monoclinic LiTi2N3 [C2/m, monoclinic] was studied in DFT (r2SCAN), where its G-modulus equals 164.7 GPa and its Young's modulus equals 392 GPa.
triclinic Mg11Zn(NO3)2(OH)14F8 [P1, triclinic] was studied in r²SCAN+rVV10, where its G-modulus equals 22 GPa and its Young's modulus equals 57 GPa.
rhombohedral germanium(II) selenide (GeSe) [R3m, rhombohedral] was studied in DFT (r2SCAN), where its G-modulus equals 21 GPa and its Young's modulus equals 52 GPa.
Within r²SCAN+rVV10, rhombohedral BaSr3CdZn3Sn19 [R3m, rhombohedral] is found to have a G-modulus of 17 GPa and a Young's modulus of 45 GPa.
wurtzite MgTe [P63mc] was studied in DFT (r2SCAN), where its G-modulus equals 13 GPa and its Young's modulus equals 35 GPa.
cubic La3BiO [Pm-3m, cubic] was studied in r²SCAN+rVV10, where its G-modulus equals 29 GPa and its Young's modulus equals 77 GPa.
LaCu2O4 [C2/m] was studied in DFT (r2SCAN), where its G-modulus equals 44 GPa and its Young's modulus equals 114 GPa.
Within r²SCAN+rVV10, orthorhombic mercury(II) amidochloride (Hg(NH2)Cl) [Pmma, orthorhombic] is found to have a G-modulus of 10 GPa and a Young's modulus of 28 GPa.
Within DFT (PBEsol), trigonal Mo3N4H [P3m1, trigonal] is found to have a G-modulus of 93 GPa and a Young's modulus of 246 GPa.
rhombohedral ScCm7Mo6O30 [R-3, rhombohedral] was studied in r²SCAN+U, where its G-modulus equals 30 GPa and its Young's modulus equals 82 GPa.
Within DFT (r2SCAN), monoclinic Ca2PdSi [P21/m, monoclinic] is found to have a G-modulus of 20 GPa and a Young's modulus of 52 GPa.
Within DFT (r2SCAN), tetragonal ZnAl2SnP4 [I-42m, tetragonal] is found to have a G-modulus of 47 GPa and a Young's modulus of 119 GPa.
Within DFT (r2SCAN), trigonal BaMg2Bi2 [P-3m1, trigonal] is found to have a G-modulus of 24 GPa and a Young's modulus of 59 GPa.
Within DFT (r2SCAN), rhombohedral silver tantalate (AgTaO3) [R-3c, rhombohedral] is found to have a G-modulus of 74 GPa and a Young's modulus of 196 GPa.
Within r²SCAN+U, rhombohedral Li2CoFeO4 [R-3m, rhombohedral] is found to have a G-modulus of 93 GPa and a Young's modulus of 230 GPa.
Sr3Y3N5 [Cm] was studied in DFT (PBEsol), where its G-modulus equals 56 GPa and its Young's modulus equals 137 GPa.